Simulation summary

BaAu4P2 in R-3m, rhombohedral by MACE-MPA-0 (machine-learned potential) => heat of formation -0.2 eV/atom
NaCuF2 in P4/mmm, tetragonal by r²SCAN+D3(BJ) (remark: doubtful: it includes the strain energy of another functional's geometry) => heat of formation -2.0 eV/atom
InGaNAs in R3m, rhombohedral by DFT-LDA => heat of formation 0.1 eV/atom
In3ScO6 in R-3, R-3 order with 50% unlike pairs by SevenNet-0 (machine-learned potential) => heat of formation -2.1 eV/atom
Hg6S3Te2Se in P31m, trigonal by revTPSS (remark: doubtful: it includes the strain energy of another functional's geometry) => heat of formation -0.1 eV/atom
RbTlTe2 in P6_3/mmc, hexagonal by PET-OMat-S (machine-learned potential) => heat of formation -0.4 eV/atom
MgAg6Zn in P4/mmm, tetragonal by PET-OMAD-S (machine-learned potential) => heat of formation -0.1 eV/atom
BaPbSn2O6 in Cm, monoclinic by DFT (PBEsol) (remark: doubtful: it relaxed to a cell whose proportions differ from the given one's by over 8%) => heat of formation -1.9 eV/atom